{"compound": "Nb3Au2", "system": "(001)-oriented slab, approximately 8 Å thick, with Cd on the outermost Au sites", "method": "DFT (PBE)", "calculated band gap [eV]": 0.00}
{"compound": "wurtzite AgBr", "space_group": "P63mc", "system": "(11-20) surface, 17.4 Å film", "method": "DFT-LDA", "electron affinity [eV]": 5.08, "measured": "AgBr (Fm-3m): electron affinity = 3.5 eV (approximate value)"}
{"compound": "HfZrTi2Si8", "space_group": "C2", "system": "As substituting for Si (site 4 of 6), 1 in 24", "method": "DFT (PBEsol)", "remark": "doubtful: it relaxed to a cell whose proportions differ from the given one's by over 8%", "density of states within about 0.4 eV of the Fermi level [states/eV per atom]": 0.310}
{"compound": "CoAg (10-10) surface", "space_group": "R-3m, rhombohedral", "system": "t_film = 4.7 Å", "method": "DFT (PBE)", "work function [eV]": 4.53}
{"compound": "Ti6CN5", "space_group": "C2/m", "system": "(010) surface, 9.0 Å film", "method": "r2SCAN meta-GGA", "remark": "doubtful: it includes the strain energy of another functional's geometry", "surface energy [J/m2]": 2.89}
{"compound": "Mg2TiSiO6", "space_group": "R3", "method": "DFT (PBEsol)", "lattice constant a [Å]": 4.959, "lattice constant c [Å]": 13.09}
{"compound": "LiPd2Sb", "space_group": "Fm-3m, cubic", "method": "PBE+SOC", "density of states within about 0.2 eV of the Fermi level [states/eV per atom]": 0.420, "mean Fermi velocity [10⁵ m/s]": 7.729}
{"compound": "LaGeSn (100) surface", "space_group": "I-4m2, tetragonal", "system": "t_film = 4.3 Å", "method": "PET-OMat-S (machine-learned potential)", "surface energy [J/m2]": 0.57}
{"compound": "Ir2Al9 (001) surface", "space_group": "P21/c, monoclinic", "system": "t_film = 8.7 Å", "method": "DFT (PBE)", "density of states within about 0.2 eV of the Fermi level [states/eV per atom]": 0.329}
{"compound": "VP2O7", "space_group": "P21, monoclinic", "method": "r2SCAN meta-GGA", "formation energy [eV/atom]": -2.43}
{"compound": "In4Ga4SbAs3Bi4", "space_group": "R3m", "method": "PET-OMAD-S (machine-learned potential)", "highest zone-centre vibration of the computed cell [cm⁻¹]": 227.6, "energy of mixing from InGaSbBi and InGaAsBi in the R3m structure [meV/atom]": -2.894}
{"compound": "zinc-blende SiGe", "space_group": "F-43m", "system": "(110) surface, 9.8 Å film, hydrogen-capped", "method": "DFT (PBEsol)", "electron affinity [eV]": 3.51}